Calculated properties

## tetragonal TiPtCuZn (I4̄m2)
GGA-PBEsol results
lowest zone-centre optic mode frequency (negative when imaginary): 106.2 cm⁻¹